DFT results

At the r²SCAN level, Y3RhZn2 (Cmmm) shows an average Bader volume per Y atom of 16.4 Å^3, an average Bader volume per Rh atom of 29.2 Å^3 and an average Bader volume per Zn atom of 25.6 Å^3.